Calculated properties

HISS run on oxygen vacancy near the HfO2/Si(001) interface, 2.7 Å into amorphous HfO2 from interface 1, the upper Si(001) face against HfO2 (remark: one site in one model; shallow levels aren't counted; a nearby site is lower; a lower state of another sort isn't counted; a lower structure may be missing) finished: stable defect charge state q from VBM to CBM of Si = 2 e
DFT-r2SCAN run on oxygen vacancy near the SiO2/Si(110) interface, layer: amorphous SiO2, distance from interface 2: 2.6 Å, bonded atoms: 2 Si (remark: one site in one model; shallow levels aren't counted) finished: stable defect charge state q from VBM to CBM of Si = 0.00 e
DFT-HSE06 run on oxygen vacancy near the HfSiO4/Si(001) interface, 0.4 Å into amorphous HfSiO4 from interface 1, the upper Si(001) face against HfSiO4 (remark: one site in one model; shallow levels aren't counted) finished: stable defect charge state q from VBM to CBM of Si = 0.00 e
HISS run on interstitial O near the interface of ZrO2/SiO2 on Si(001), 2.3 Å into the amorphous SiO2 from interface 3, the second interface of SiO2 with ZrO2, bonded to 1 O + 1 Si at charge 0 (remark: one site in one model; shallow levels aren't counted) finished: stable defect charge state q from VBM to CBM of Si = 0.00 e
DFT-r2SCAN run on Ge_Si near the Si4O5N2/Si(001) interface, mixed N/O coordination (1 N, 3 O), 1.4 Å inside a-Si4O5N2 from interface 2 (remark: one site in one model; shallow levels aren't counted) finished: stable defect charge state q from VBM to CBM of Si = 0.00 e
DFT-HSE06 run on interstitial H near the interface of Al2O3 on Si(001), 0.8 Å into the Si from interface 1, the upper (001) face of Si against Al2O3, bonded to 1 O at charge +1, bonded to 1 Si at charge -1 (remark: one site in one model; shallow levels aren't counted; its depth differs with its charge) finished: stable defect charge state q from VBM to CBM of Si = 1 e
TASK run on O vacancy near the interface of Hf0.5Zr0.5O2 on SiO2 on Si(001), 1.6 Å into the amorphous SiO2 from interface 2, the first interface of SiO2 with Hf0.5Zr0.5O2, at a site bonded to 2 Si (remark: one site in one model; shallow levels aren't counted) finished: stable defect charge state q from VBM to CBM of Si = 0.00 e
TASK run on a Si vacancy near the interface of Si3N4 on Si(111), 1.7 Å into the Si from interface 1, at a site bonded to 4 Si (remark: one site in one model; shallow levels aren't counted; the defect moves or rebonds away from this site) finished: stable defect charge state q from VBM to CBM of Si = 0.00 e